DFT results

formula & space group & case & theory & remark & result \\
\hline
CeOs4B4 & P42/n & (110) surface, ending in half a plane of Ce over B & r2SCAN meta-GGA & - & scalar surface stress ½ Tr f (positive if tensile) 1.1 N/m \\
Zn0.375Mg0.625Al2O4 & Fd-3m & random alloy & r2SCAN meta-GGA & - & mean atomic volume 9.4 Å³ per atom \\
MnVAs(110) & P4/nmm & terminated by a half layer of V over MnAs & r2SCAN meta-GGA & - & work function Φ 3.97 eV \\
As$_{2}$SeS$_{2}$ & P2$_{1}$/c & S self-interstitial & r2SCAN+rVV10 with HSE06 band edges & - & free-to-bound emission linewidth at 300 K (electron capture in charge state +1) 0.29 eV \\
MoZnTeO$_{6}$ & P2$_{1}$2$_{1}$2 & neutral O-site vacancy, site 4c at 0.22 0.67 0.11, O-rich & r2SCAN+rVV10 & - & unrelaxed defect formation energy 4.22 eV; total moment difference (final − initial) 0.0 μB \\
NiZr$_{2}$As$_{2}$(0001) & P6$_{3}$/mmc & terminated by a half layer of As over Zr & r2SCAN meta-GGA & - & surface formation energy 1.89 J/m2 \\
ScSe$_{2}$ & C2/m & As-on-Se substitution, site 4i at 0.46 0 0.79 & r2SCAN with HSE06 band edges & - & no-phonon line energy for hole trapping by the defect in charge state -1 0.60 eV; lattice reorganization energy λ (h⁺ capture, initial q = -1) 0.68 eV; ⟨ħω⟩ (h⁺ capture, initial q = -1) 11 meV; Huang–Rhys factor (lower bound) for hole capture in the -1 charge state 59.6; classical barrier ΔE$_{b}$ for non-radiative hole capture in the -1 charge state 0.00 eV \\
Fe$_{5}$Si(0001) & P-3m1 & terminated by Fe over Fe and Fe & r2SCAN meta-GGA & - & work function Φ 3.86 eV \\
NbZrO$_{4}$(101) & I4$_{1}$md & terminated by a half layer of Nb over O and ZrO$_{2}$ & r2SCAN meta-GGA & - & work function Φ 3.63 eV \\
C15 LaNi2 & Fd-3m & dilute Fe solute & r2SCAN meta-GGA & it replaces Ni; with a chemical potential of -0.3 eV for the replaced atom & solution energy E$_{sol}$ (elemental solute reference) 0.59 eV \\
BaSrMgAsP & Cmc21 & (010) surface, ending in Ba over P, from the bulk band edges & HSE06 hybrid DFT & - & electron affinity 1.33 eV \\
In2AsP & P-4m2 & interstitial P, in the growth that favours it most & r2SCAN+rVV10 with HSE06 band edges & - & formation energy with the Fermi level at midgap 2.46 eV \\